First-principles data

[PBEsol] BaCuBSe3 [C2/m], (001) surface, 14.1 Å film: γ_surf = 0.1 J m⁻²
[HSE06] cubic perovskite BaNbO3 [Pm-3m]: DOS within ~0.4 eV of EF = 0.195 states/eV per atom
[PBEsol] ordered Zr0.2Ti0.8 (001) [I4/m], 8.3-Å-thick slab: electron work function = 4.0 eV
[N12] BaPdNiZn [R3m] (remark: doubtful: it includes the strain energy of another functional's geometry): formation enthalpy = -0.3 eV/atom
[r2SCAN] yttrium oxytungstate (Y2WO6) [P4_2/mnm], substitutional calcium on the yttrium site, 1 in every 8 substituted (remark: doubtful: the moment doesn't fit the electron count, so bands are partly filled on this k-mesh): total spin moment ms of the cell = 0.781 μB, largest single-site spin moment (m_max) = 0.060 μB
[rVV10] cobalt(II) fluorosulfate (CoS2O6F2) [P-3], 2D sheet, 2 ML: cleavage energy Ecl = 0.2 J m⁻²
[GW (G0W0@HSE06)] ordered CdS0.5Se0.5 [Pmm2], neutral selenium vacancy (site 1 of 3), 32-atom supercell: theoretical maximum bandgap in the neighbourhood of the Fermi energy = 2.369 eV, theoretical energy of the lowest unoccupied state relative to the highest occupied state = 2.369 eV
[LAK] fcc gold: DOS within ~0.4 eV of EF = 0.278 states/eV per atom
[HSE12s] MnGa12 (001) [Im-3], 3.7-Å-thick slab: DOS within ~0.2 eV of EF = 0.400 states/eV per atom, spin polarization near the Fermi level = -8.82 %, largest single-site spin moment (m_max) = 4.397 μB
[r2SCAN] Rh3Pt [P63/mmc], (0001) surface, 6.6 Å film: DOS within ~0.2 eV of EF = 1.803 states/eV per atom
[PBEsol] Sc3Fe2RuSi3 [Amm2]: DOS within ~0.4 eV of EF = 0.587 states/eV per atom, spin polarization near the Fermi level = -8.28 %, largest single-site spin moment (m_max) = 0.429 μB, enthalpy of mixing ΔH_mix from the P-62m end members ScRuSi and ScFeSi = 1.096 meV/atom
[HSE06] Ge7Si5 [Pm], neutral Si-on-Ge antisite (site 5 of 7), 24-atom cell: theoretical maximum bandgap in the neighbourhood of the Fermi energy = 1.064 eV, theoretical energy of the lowest unoccupied state relative to the highest occupied state = 1.064 eV